| compound | symmetry | functional | average interband contribution to Im(ε) in the 800–2500 nm range |
|---|---|---|---|
| Zr3Pd7Si4 | #12 | r²SCAN | 41 |
| CaY2GeC | P4/mmm | r²SCAN | 13 |
| TaFe2Ru | #99 | r²SCAN | 45 |
| Hf3IrCu2Al3 | #189 | r²SCAN | 29 |
| TiIrPd | #63 | r²SCAN | 38 |
| Y4InS2 | #63 | r2SCAN+rVV10 | 24 |
| La2ScTe2S2 | #139 | r2SCAN+rVV10 | 3.1 |
| La2ScIr4Si3 | #115 | r²SCAN | 25 |
| CaAuSi | #12 | r²SCAN | 19 |
| Ti2VIr | #123 | r²SCAN | 40 |
| NiRh2Sn4 | #166 | r²SCAN | 34 |
| nickel monosilicide | #59 | r²SCAN | 21 |
| Sc6AsN2S3 | #12 | r²SCAN | 20 |
| Rh3Ir2Pt3 | #71 | r²SCAN | 74 |
| U2CoC2H | Immm | r²SCAN | 27 |
| MgPtCuAu | #47 | r²SCAN | 40 |